Calculated properties

Compound & Case & Functional & Remark & E$_B$(Ru 3d5/2) (E$_F$ = 0, calibrated to one experimental line) [eV] & Ru 3d5/2 chemical shift referenced to the substrate's own Ru 3d5/2 line [eV] \\
\hline
uncovered (0001) face of ruthenium & surface Ru atom (bonded to 9 Ru, and to C of the adsorbate; level with the adsorbate-free surface's top heavy atom; one of 3 alike) beside the adsorbed product of the step Pt(MeCp)Me3 → C9H15Pt* + H* (Pt(MeCp)Me3 dissociates at a C-H bond of the ring's methyl), adsorbate coverage of 0.99 per nm² & PBEsol ΔSCF on r2SCAN+rVV10 geometries & its lab check passed, but had no case like this; the product may have lower forms & 279.75 & -0.24 \\